Computed values

At the r2SCAN molecular dynamics level, the recoil ejection of SiH from the surface of initially bare Si(111), with adatoms and rest atoms (2×2), then modified (added H: 1.3 per nm²) (T = 0 K, supercell area 1.54 nm², one trajectory following a 9.114 eV outward normal recoil of the whole SiH species, with its Si atom 1.49 Å deeper than the topmost atom and 3 Si–Si bonds to the surface) shows an atomic-sphere magnetic moment of the SiH group at t = 96.69 fs of 0.29 μ_B.